{"formula": "MgAuBiTe3", "sg": "P21/m", "case": "Na substituting for Mg, 1 in 4", "xc": "DFT (r2SCAN)", "electronic DOS in a window of about ±0.4 eV centered on the Fermi energy [states/eV per atom]": 0.089}
{"formula": "(1 0 0) Zr2TiGa2 surface", "sg": "P4/mbm", "case": "3.5 Å film", "xc": "r²SCAN+D3(BJ)-ATM", "theoretical bandgap energy [eV]": 0.00}
{"formula": "TiAl3-type Pd3In", "sg": "I4/mmm", "case": "Y_In center, 12.5% Y", "xc": "HSE12s", "electronic DOS in a window of about ±0.4 eV centered on the Fermi energy [states/eV per atom]": 0.267}
{"formula": "Ta2MnIn", "sg": "P4/mmm", "xc": "DFT-PBEsol", "volume [Å3/atom]": 16.6}
{"formula": "YTeBr", "sg": "Pmmn", "case": "La_Y center, 1 in 8", "xc": "r²SCAN+D3(BJ)", "lattice constant a [Å]": 4.257, "unit cell dimension b [Å]": 6.108, "lattice constant c [Å]": 8.150, "average of the 6 shortest interatomic distances from the doping site [Å]": 3.112, "atomic volume change ΔΩ/Ω0 [%]": 1.659}
{"formula": "Hf2ZrN2", "sg": "R3m", "case": "C_N center (next to 3 Hf and 3 Zr), 1 in 14", "xc": "rev-vdW-DF2", "electronic DOS in a window of about ±0.4 eV centered on the Fermi energy [states/eV per atom]": 0.436}
{"formula": "ScTiIrNi", "sg": "F-43m", "case": "neutral Ti-on-Ir antisite, 32-atom cell", "xc": "r²SCAN+rVV10", "electronic DOS in a window of about ±0.4 eV centered on the Fermi energy [states/eV per atom]": 0.784, "spin polarization around the Fermi energy [%]": 3.76, "total spin magnetic moment of the cell [μB]": 6.094, "maximum local spin moment [μB]": 1.533}
{"formula": "(11-20) Ti2ZrMoC4 surface", "sg": "R3m", "case": "7.8 Å film", "xc": "DFT (r2SCAN)", "specific surface energy [J/m²]": 3.19}
{"formula": "K2MnHgCl6", "sg": "P-1", "case": "(110) surface, 7.2 Å film", "xc": "hybrid DFT (HSE06)", "remark": "not the ground state", "CBM depth below vacuum [eV]": 3.35}
{"formula": "NaAgN2O4", "sg": "Fdd2", "xc": "DSH", "theoretical widest DOS gap near the Fermi level EF [eV]": 5.833, "theoretical E_gap (HOMO-LUMO) [eV]": 5.833}
{"formula": "(1 1 0) IrCoGa2 surface", "sg": "P4/mmm", "case": "6.3 Å film", "xc": "PBEsol+DMFT", "maximum long-time d-shell magnetic moment in the paramagnetic phase [μB]": 0.752, "maximum instantaneous local moment of a d shell [μB]": 1.538, "quasiparticle mass renormalization": 2.111}
{"formula": "Y3Cu2Zn4", "case": "(001) film, about 8 Å thick (on the ordered crystal's own axes), with Sc for the outermost Y", "xc": "DFT-PBEsol", "electronic DOS in a window of about ±0.2 eV centered on the Fermi energy [states/eV per atom]": 0.964}
{"formula": "Co4Pt3Pd2Ni", "sg": "P4/mmm", "xc": "MACE-MPA-0 (machine-learned potential)", "compression modulus [GPa]": 205}
{"formula": "In3NPAs", "sg": "Cm", "case": "neutral V_N center (site 1 of 2), 36-atom cell", "xc": "hybrid DFT (HSE06)", "theoretical widest DOS gap near the Fermi level EF [eV]": 0.596, "theoretical E_gap (HOMO-LUMO) [eV]": 0.000}
{"formula": "Sr2GdO4", "sg": "Pbam", "case": "(100) surface, 9.2 Å film", "xc": "DFT (r2SCAN)", "magnetic moment [μ_B/atom]": 0.86}
{"formula": "MgCdZn2O4", "sg": "I-4m2", "xc": "MACE-MPA-0 (machine-learned potential)", "remark": "without LO-TO splitting", "highest phonon wavenumber at q = 0 (without LO–TO splitting) [cm-1]": 475}
{"formula": "HfSe", "sg": "I41md", "case": "P_Se center, 1 in 18", "xc": "PET-OMat-S (machine-learned potential)", "energy of substitution [eV]": -0.50}
{"formula": "ordered LaTe0.75S0.25", "sg": "R-3m", "case": "neutral V_Te center (site 2 of 2), 32-atom cell", "xc": "DFT-PBEsol", "electronic DOS in a window of about ±0.4 eV centered on the Fermi energy [states/eV per atom]": 0.668}
{"formula": "MoRu3Al2", "sg": "P4/mmm", "xc": "HSEsol", "electronic DOS in a window of about ±0.2 eV centered on the Fermi energy [states/eV per atom]": 0.428}
{"formula": "ZnMn3O7", "sg": "R-3", "case": "neutral Mn_Zn center, 44-atom cell", "xc": "DFT-PBEsol", "remark": "not the ground state; doubtful", "theoretical widest DOS gap near the Fermi level EF [eV]": 0.405}
{"formula": "orthorhombic perovskite yttrium scandate", "experiment": "YScO3 (phase not stated): band gap = 5.8 eV (film, co-sputtered on Ge)", "xc": "DD-RSH-CAM", "theoretical widest DOS gap near the Fermi level EF [eV]": 7.908, "theoretical E_gap (HOMO-LUMO) [eV]": 7.908}
{"formula": "TiTaC", "sg": "R3m", "case": "Sn_Ta center (site 1 of 2), 1 in 8", "xc": "PET-OMat-S (machine-learned potential)", "energy of substitution [eV]": 2.42}
{"formula": "(11-20) CaZrP2 surface", "sg": "R3m", "case": "5.7 Å film", "xc": "DFT (r2SCAN)", "CBM depth below vacuum [eV]": 3.83}
{"formula": "PbSnO3 (lead metastannate)", "sg": "R-3c", "case": "(11-20) slab, 5.8 Å film", "xc": "DFT-PBEsol", "CBM depth below vacuum [eV]": 1.81}
{"formula": "Ag2ZnGeS4", "sg": "Pmn21", "case": "Cd substituting for Zn, 1 in 4", "xc": "DFT-PBEsol", "energy of substitution [eV]": 0.31}
{"formula": "(1 0 0) Nb3Al2 surface", "sg": "P4/mbm", "case": "17.4 Å film", "xc": "HSE12s", "work function Φ [eV]": 4.17}
{"formula": "PtSTe", "sg": "Pm", "case": "P substituting for Te (site 1 of 4), 1 in 8", "xc": "HSE06+D3(BJ)", "energy of substitution [eV]": -0.01}
{"formula": "WPd5Pt3", "sg": "Imm2", "xc": "EAM (force field)", "G_Hill [GPa]": 49.58, "Young's modulus E in the Hill approximation [GPa]": 138.9, "largest normal-mode wavenumber at the simulation cell's Brillouin-zone center [cm-1]": 189.5, "mixing enthalpy with respect to I4/mmm WPt8 and I4/mmm WPd8 [meV atom⁻¹]": 0.260, "Poisson's ratio (Hill)": 0.401, "isotropic aggregate VP [km/s]": 4.336}
{"formula": "YPdAs2", "sg": "C2/m", "case": "neutral H_i center, 32-atom cell, from the pure elements", "xc": "TM", "remark": "doubtful: it includes the strain energy of another functional's geometry", "formation energy E_f [eV]": 0.38}
{"formula": "GeSi2", "sg": "I41/amd", "case": "(100) surface, 7.8 Å film, hydrogen-capped", "xc": "hybrid DFT (HSE06)", "theoretical bandgap energy [eV]": 1.81}
{"formula": "InGaAl2NP3", "sg": "Cm", "xc": "DFT (r2SCAN)", "nearest-neighbor distance averaged over In atoms [Å]": 2.242, "nearest-neighbor distance averaged over Ga atoms [Å]": 2.027}
{"formula": "Hg2Zn2SeTe3", "sg": "Pm", "case": "neutral Zn vacancy (site 2 of 4), 32-atom cell, from the pure elements", "xc": "MACE-MPA-0 (machine-learned potential)", "formation energy E_f [eV]": 1.26}